DFT results

Ta2O5 (Pbam, orthorhombic), biaxially strained by +2.4% in the (010) plane
functional: LDA
lattice constant a: 5.774 Å
lattice constant b: 11.72 Å
lattice constant c: 3.618 Å
density: 5.992 g/cm³
mean distance to the nearest neighbour: 1.858 Å
shortest distance from Ta to its first shell of neighbours: 1.814 Å
measured: unstrained Ta2O5 (orthorhombic): density = 8.02 g/cm³ (theoretical density)

Cd5S4Te (I-4m2, tetragonal)
functional: PBEsol
lattice constant a: 4.234 Å
lattice constant c: 29.58 Å
density: 5.124 g/cm³
mean distance to the nearest neighbour: 2.562 Å

CoSbO4 (I-4m2, tetragonal)
functional: PBE
lattice constant a: 3.919 Å
lattice constant c: 9.340 Å
density: 5.664 g/cm³
mean distance to the nearest neighbour: 1.944 Å
shortest distance from Co to its first shell of neighbours: 1.896 Å
longest distance from Co to its first shell of neighbours: 1.989 Å

Mn2Al2PbSi (P4mm), no spin
functional: LDA
lattice constant a: 4.019 Å
lattice constant c: 5.734 Å
density: 7.155 g/cm³
mean distance to the nearest neighbour: 2.452 Å

NbCuO3 (R-3c, rhombohedral), biaxially strained by +2% in the (0001) plane
functional: PBE
lattice constant a: 5.314 Å
lattice constant c: 14.07 Å
density: 5.920 g/cm³
mean distance to the nearest neighbour: 2.030 Å
shortest distance from O to its first shell of neighbours: 2.029 Å
longest distance from O to its first shell of neighbours: 2.034 Å

AlB5P6 (Amm2), at 3 GPa
functional: rev-vdW-DF2
lattice constant a: 6.545 Å
lattice constant b: 3.272 Å
lattice constant c: 17.48 Å
density: 2.368 g/cm³
mean distance to the nearest neighbour: 1.879 Å
shortest distance from Al to its first shell of neighbours: 2.124 Å

Zn2Cd3Mg3S8 (C2/m, monoclinic), pressurized to 3 GPa
functional: PBE
lattice constant a: 24.35 Å
lattice constant b: 3.701 Å
lattice constant c: 6.419 Å
density: 4.596 g/cm³
mean distance to the nearest neighbour: 2.585 Å
shortest distance from Zn to its first shell of neighbours: 2.530 Å

Pd9Cr2Zr (I4/mmm, tetragonal)
functional: PBE
lattice constant a: 3.968 Å
lattice constant c: 23.63 Å